Calculated properties

DFT-PBE predicts that a 2D sheet of gallium selenide (biaxial in-plane strain ε = +1.2%) has an electron affinity of 4.22 eV.
In the lab, unstrained AlP (zincblende, F-43m) shows a zone-centre TO phonon of 54.5 meV. RPBE predicts that zinc-blende aluminum phosphide (+2.25% biaxial strain parallel to (001), zero out-of-plane strain) (remark: without LO-TO splitting) has a top zone-centre optical mode of 398 cm⁻¹.
DFT-r2SCAN predicts that B1 Ga1 P2 (P-3m1) has a formation energy per atom of 0.27 eV/atom.
r2SCAN+rVV10 predicts that Ge1 Si3 W2 (I41md) (remark: doubtful: it includes the strain energy of another functional's geometry) has a formation energy per atom of -0.21 eV/atom.